Calculated properties

## Mg2Pt2Al [I4/mmm], wavelength: 633, thickness: 10
DFT-r2SCAN results
volume-normalized absorption cross-section of a small spherical particle in water, averaged over λ = 400–700 nm: 23.0 μm² per μm³
volume-normalized absorption cross-section of a small spherical particle in water, averaged over λ = 700–1350 nm: 4.0 μm² per μm³
average interband ε2 from 800 to 2500 nm: 24.9

## trigonal ReTcTi [P-3m1], wavelength: 633, thickness: 10
DFT-PBEsol results
volume-normalized absorption cross-section of a small spherical particle in water, averaged over λ = 400–700 nm: 7.7 μm² per μm³
volume-normalized absorption cross-section of a small spherical particle in water, averaged over λ = 700–1350 nm: 2.4 μm² per μm³
average interband ε2 from 800 to 2500 nm: 52.3

## tetragonal Ga37Rh5Zn2 [P422], wavelength: 633, thickness: 10
DFT-r2SCAN results
volume-normalized absorption cross-section of a small spherical particle in water, averaged over λ = 400–700 nm: 9.3 μm² per μm³
volume-normalized absorption cross-section of a small spherical particle in water, averaged over λ = 700–1350 nm: 2.7 μm² per μm³
average interband ε2 from 800 to 2500 nm: 81.1

## tetragonal InMg2 [I4/mmm], wavelength: 633, thickness: 10
DFT-PBEsol results
volume-normalized absorption cross-section of a small spherical particle in water, averaged over λ = 400–700 nm: 4.7 μm² per μm³
volume-normalized absorption cross-section of a small spherical particle in water, averaged over λ = 700–1350 nm: 1.3 μm² per μm³
average interband ε2 from 800 to 2500 nm: 46.0

## inverse perovskite AlCSc3
DFT-r2SCAN results
volume-normalized absorption cross-section of a small spherical particle in water, averaged over λ = 400–700 nm: 10.1 μm² per μm³

## Ca3Ni2 [I4/mmm], wavelength: 633, thickness: 10
DFT-r2SCAN results
volume-normalized absorption cross-section of a small spherical particle in water, averaged over λ = 400–700 nm: 30.8 μm² per μm³
volume-normalized absorption cross-section of a small spherical particle in water, averaged over λ = 700–1350 nm: 9.2 μm² per μm³
average interband ε2 from 800 to 2500 nm: 22.6

## hexagonal MgP4Rh6 [P-6m2]
DFT-r2SCAN results
volume-normalized absorption cross-section of a small spherical particle in water, averaged over λ = 400–700 nm: 11.8 μm² per μm³

## tetragonal GeNa3NiSr [P4/nmm], wavelength: 633, thickness: 10
DFT-PBEsol results
volume-normalized absorption cross-section of a small spherical particle in water, averaged over λ = 400–700 nm: 67.1 μm² per μm³
volume-normalized absorption cross-section of a small spherical particle in water, averaged over λ = 700–1350 nm: 5.5 μm² per μm³
average interband ε2 from 800 to 2500 nm: 26.7

## InHfS2 [R-3m], wavelength: 633, thickness: 10
DFT-PBEsol results
volume-normalized absorption cross-section of a small spherical particle in water, averaged over λ = 400–700 nm: 12.6 μm² per μm³
volume-normalized absorption cross-section of a small spherical particle in water, averaged over λ = 700–1350 nm: 14.1 μm² per μm³
average interband ε2 from 800 to 2500 nm: 9.0

## orthorhombic Al5BaPd2 [Immm], wavelength: 633, thickness: 10
DFT-PBEsol results
volume-normalized absorption cross-section of a small spherical particle in water, averaged over λ = 400–700 nm: 16.5 μm² per μm³
volume-normalized absorption cross-section of a small spherical particle in water, averaged over λ = 700–1350 nm: 5.2 μm² per μm³
average interband ε2 from 800 to 2500 nm: 36.1

## tetragonal Li19Nb3Rh2Te5 [P4mm], wavelength: 633, thickness: 10
DFT-r2SCAN results
volume-normalized absorption cross-section of a small spherical particle in water, averaged over λ = 400–700 nm: 27.3 μm² per μm³
volume-normalized absorption cross-section of a small spherical particle in water, averaged over λ = 700–1350 nm: 15.7 μm² per μm³
average interband ε2 from 800 to 2500 nm: 17.5

## trigonal CIn7Nb2 [P-3m1], wavelength: 633, thickness: 10
DFT-PBEsol results
volume-normalized absorption cross-section of a small spherical particle in water, averaged over λ = 400–700 nm: 7.6 μm² per μm³
volume-normalized absorption cross-section of a small spherical particle in water, averaged over λ = 700–1350 nm: 1.6 μm² per μm³
average interband ε2 from 800 to 2500 nm: 101.5

## rhombohedral In4Sn [R3m], wavelength: 633, thickness: 10
DFT-r2SCAN results
volume-normalized absorption cross-section of a small spherical particle in water, averaged over λ = 400–700 nm: 3.9 μm² per μm³
volume-normalized absorption cross-section of a small spherical particle in water, averaged over λ = 700–1350 nm: 1.1 μm² per μm³
average interband ε2 from 800 to 2500 nm: 79.7

## orthorhombic NiPdSr4 [Pmc2_1], wavelength: 633, thickness: 10
DFT-PBEsol results
volume-normalized absorption cross-section of a small spherical particle in water, averaged over λ = 400–700 nm: 37.4 μm² per μm³
volume-normalized absorption cross-section of a small spherical particle in water, averaged over λ = 700–1350 nm: 8.0 μm² per μm³
average interband ε2 from 800 to 2500 nm: 29.4

## trigonal Ba2Pt4SSb2 [P-3m1], wavelength: 633, thickness: 10
DFT-PBEsol results
volume-normalized absorption cross-section of a small spherical particle in water, averaged over λ = 400–700 nm: 22.2 μm² per μm³
volume-normalized absorption cross-section of a small spherical particle in water, averaged over λ = 700–1350 nm: 7.1 μm² per μm³
average interband ε2 from 800 to 2500 nm: 20.9

## orthorhombic AgAlGe [Ama2], wavelength: 633, thickness: 10
DFT-PBEsol results
volume-normalized absorption cross-section of a small spherical particle in water, averaged over λ = 400–700 nm: 5.7 μm² per μm³
volume-normalized absorption cross-section of a small spherical particle in water, averaged over λ = 700–1350 nm: 1.6 μm² per μm³
average interband ε2 from 800 to 2500 nm: 96.9

## cubic IrMgSn [F-43m], wavelength: 633, thickness: 10
DFT-PBEsol results
volume-normalized absorption cross-section of a small spherical particle in water, averaged over λ = 400–700 nm: 23.2 μm² per μm³
volume-normalized absorption cross-section of a small spherical particle in water, averaged over λ = 700–1350 nm: 4.6 μm² per μm³
average interband ε2 from 800 to 2500 nm: 23.5

## costibite CoSSb
DFT-r2SCAN results
volume-normalized absorption cross-section of a small spherical particle in water, averaged over λ = 400–700 nm: 8.3 μm² per μm³

## tetragonal Pd2Si2Sr [P4/nmm], wavelength: 633, thickness: 10
DFT-PBEsol results
volume-normalized absorption cross-section of a small spherical particle in water, averaged over λ = 400–700 nm: 35.9 μm² per μm³
volume-normalized absorption cross-section of a small spherical particle in water, averaged over λ = 700–1350 nm: 4.1 μm² per μm³
average interband ε2 from 800 to 2500 nm: 40.5

## tetragonal Al2BaPt2 [P4/nmm], wavelength: 633, thickness: 10
DFT-PBEsol results
volume-normalized absorption cross-section of a small spherical particle in water, averaged over λ = 400–700 nm: 27.9 μm² per μm³
volume-normalized absorption cross-section of a small spherical particle in water, averaged over λ = 700–1350 nm: 4.8 μm² per μm³
average interband ε2 from 800 to 2500 nm: 37.5

## orthorhombic PdSe2 [Pbca]
r²SCAN+rVV10 results
volume-normalized absorption cross-section of a small spherical particle in water, averaged over λ = 400–700 nm: 13.0 μm² per μm³

## ZrIr3B [Pm-3m]
DFT-r2SCAN results
volume-normalized absorption cross-section of a small spherical particle in water, averaged over λ = 400–700 nm: 4.7 μm² per μm³

## tetragonal Cu16O24Si11 [P-4], wavelength: 633, thickness: 10
DFT-r2SCAN results
volume-normalized absorption cross-section of a small spherical particle in water, averaged over λ = 400–700 nm: 31.3 μm² per μm³
volume-normalized absorption cross-section of a small spherical particle in water, averaged over λ = 700–1350 nm: 15.1 μm² per μm³
average interband ε2 from 800 to 2500 nm: 5.7

## trigonal I2Lu2Sn [P-3m1]
r²SCAN+rVV10 results
volume-normalized absorption cross-section of a small spherical particle in water, averaged over λ = 400–700 nm: 10.9 μm² per μm³